Simulation summary

DFT (PBEsol) predicts that neutral H at an interstitial site in MoSi2-type FeAl₂ (27-atom supercell) has a net spin magnetic moment per cell of 0.999 μ_B and a largest local spin magnetic moment μ_spin of 0.162 μ_B.
HSE06@PBE gives monoclinic GaAlAs₂(010) (Cm, #8) (film 10.0 angstroms in thickness) a theoretical bandgap energy of 2.05 eV.